SCAN predicts that Cd3SbBr2Cl [Pm, monoclinic] (remark: doubtful: it includes the strain energy of another functional's geometry) has an enthalpy of mixing ΔH_mix from the Pm end members Cd3SbBr3 and Cd3SbCl3 of 0.256 meV atom⁻¹.